Simulation summary

PtS₅SeSn₂ [Cm, monoclinic], +3% biaxial strain in the (100) plane, other dimensions held; SevenNet-0+D3(BJ) (machine-learned potential); E_strain: 9.028 meV/atom; ⟨σ∥⟩ (tension positive): 2.045 GPa